PBE gives MoVN$_2$(10-10) surface (space group P6$_3$/mmc) (12.1 Å film) a mean distance to the nearest neighbour of 2.066 Å, a distance between the film's outermost nuclei of 11.05 Å and a shortest distance between two atoms of 1.993 Å. r2SCAN predicts that a sheet of In$_4$Al$_2$Te$_3$Se$_3$ has a mean distance to the nearest neighbour of 2.612 Å, a height between the outermost atoms of 5.434 Å, a lattice constant a of 4.105 Å, a lattice constant b of 21.27 Å, a mean distance from In to its 4 nearest neighbours of 2.735 Å and a mean distance from Al to its 4 nearest neighbours of 2.632 Å. PBE gives a (11-20) film of Ni (about 8 Å thick, with Pd for the outermost Ni) a mean distance to the nearest neighbour of 2.458 Å, a height between the outermost atoms of 6.685 Å and a distance from a replaced site to the nearest atom of the rest of the film of 2.520 Å. PBEsol predicts that the (11-20) surface of SrInAl2Sb (space group P3m1) (4.5 Å film) has a mean distance to the nearest neighbour of 2.821 Å, a distance between the film's outermost nuclei of 3.216 Å and a shortest distance between two atoms of 2.690 Å. PBE predicts that BiSbSTe$_2$(010) surface (space group C2/m) (8.4 Å film) has a mean distance to the nearest neighbour of 2.675 Å, a distance between the film's outermost nuclei of 9.246 Å and a shortest distance between two atoms of 2.433 Å. PBE predicts that the (100) surface of TiBrCl (space group P4/nmm) (6.9 Å film) has a mean distance to the nearest neighbour of 2.620 Å, a distance between the film's outermost nuclei of 5.420 Å and a shortest distance between two atoms of 2.511 Å. PBEsol gives Al$_2$GaAs$_3$(100) surface (space group Imm2) (8.0 Å film) a mean distance to the nearest neighbour of 2.443 Å, a distance between the film's outermost nuclei of 6.546 Å and a shortest distance between two atoms of 2.431 Å. PBE predicts that ZnGeN$_2$(11-20) surface (space group R3m) (6.4 Å film) has a mean distance to the nearest neighbour of 1.856 Å, a distance between the film's outermost nuclei of 5.377 Å and a shortest distance between two atoms of 1.759 Å. PBEsol predicts that NbC(10-10) surface (space group P6$_3$/mmc) (10.7 Å film) has a mean distance to the nearest neighbour of 2.178 Å, a distance between the film's outermost nuclei of 9.296 Å and a shortest distance between two atoms of 2.135 Å. PBE gives AlGaInAs$_3$(010) surface (space group Imm2) (8.3 Å film) a mean distance to the nearest neighbour of 2.503 Å, a distance between the film's outermost nuclei of 6.861 Å and a shortest distance between two atoms of 2.443 Å. r2SCAN predicts that HgCdTe$_2$(11-20) surface (space group P3m1) (4.6 Å film) has a mean distance to the nearest neighbour of 2.753 Å, a distance between the film's outermost nuclei of 2.804 Å and a shortest distance between two atoms of 2.746 Å. PBEsol predicts that Mo$_5$Nb(010) surface (space group Cmmm) (4.5 Å film) has a mean distance to the nearest neighbour of 2.539 Å, a distance between the film's outermost nuclei of 2.416 Å and a shortest distance between two atoms of 2.479 Å. PBEsol gives the (311) surface of Cu (space group Fm-3m) (4.3 Å film) a mean distance to the nearest neighbour of 2.424 Å, a distance between the film's outermost nuclei of 2.930 Å and a shortest distance between two atoms of 2.424 Å. PBE+D3(BJ) predicts that a sheet of 6R-TaS$_2$ (4 layers) has a mean distance to the nearest neighbour of 2.466 Å, a height between the outermost atoms of 20.59 Å and a mean spacing of the layers of 5.826 Å. PBE+D3(BJ) predicts that a sheet of ZnSnBr6 (space group R3) (3 layers) has a mean distance to the nearest neighbour of 2.630 Å, a height between the outermost atoms of 15.60 Å and a mean spacing of the layers of 6.274 Å. PBE gives VTiO$_4$(100) surface (space group I-4m2) (5.6 Å film) a mean distance to the nearest neighbour of 1.845 Å, a distance between the film's outermost nuclei of 4.583 Å and a shortest distance between two atoms of 1.746 Å.